When gaseous PH2(NEtMe) (name: (ethylmethylamino)phosphine) is calculated with ωB97X-D3(BJ), the length of the shortest bond between central P and ligand H is 1.421 Å, the largest P–H separation between centre and ligand is 1.434 Å, the d(P–N) is 1.696 Å, the angle subtended at P by two H atoms is 93 °, the smallest hydrogen–phosphorus–nitrogen angle is 99 ° and the θ_max(H–P–N) is 103 °.

We ran ωB97X-D3(BJ) on gaseous PH(SiH3)⁺ (singlet, rearranged, cation of: hydrido(silyl)phosphorus) and found that its shortest P–H interatomic distance is 1.412 Å and its d(P–Si) is 2.150 Å.